{"compound": "alpha-quartz SiO2", "space_group": "P3221", "system": "Pb on Si's site, charge +1, spin 1/2, about C1 symmetry, nucleus: O with 2 Si at 1.59 to 1.64 Å, 2.49 Å from the atom with the most spin", "method": "HSE06", "remark": "HSE06, which gave the structure, may spread the hole too far", "l = 1 component of the spin population in the atom's PAW sphere [electrons]": 0.075}
{"compound": "baddeleyite-type hafnium(IV) oxide", "system": "complex formed by a Si substitutional on Hf and interstitial O, charge +1, spin 1/2, about C1 symmetry, nucleus: O with 1 Si at 1.77 Å and 2 Hf at 2.08 to 2.18 Å, 2.28 Å from the atom with the most spin", "method": "HSE06", "l = 1 component of the spin population in the atom's PAW sphere [electrons]": 0.073}